r²SCAN+rVV10 run on monoclinic La5BiS4 in C2/m finished: minimum lanthanum–sulfur bond distance d_min = 2.93 Å, minimum lanthanum–bismuth bond distance d_min = 3.16 Å